First-principles data

[DFT (r2SCAN)] A15 Mo3Sn, Cd_Sn defect, 1 in 8: unit-cell edge length a = 5.089 angstrom, avg. dopant–NN distance (12 neighbors) = 2.835 angstrom, lattice volume change on a per-atom basis = -0.239 %
[hybrid DFT (HSE06)] Gd1 La3 O1 [Cmmm], Lu_Gd defect, 1 in 6: density of electronic states g(E) within roughly 0.4 eV on either side of the Fermi level = 0.686 states/eV per atom, degree of spin polarisation around EF = 0.60 %, total magnetic moment per cell = 7.198 μ_B, largest single-site spin moment (m_max) = 7.866 μ_B
[HSE03] Ag2 Cu1 Mg1(100) surface [I4/mmm], 4.0 Å film (remark: doubtful): density of electronic states g(E) within roughly 0.2 eV on either side of the Fermi level = 0.406 states/eV per atom
[hybrid DFT (HSE06)] In4 Mg1 Ni2 [R-3m] (remark: doubtful: it includes the strain energy of another functional's geometry): formation energy per atom = -0.14 eV per atom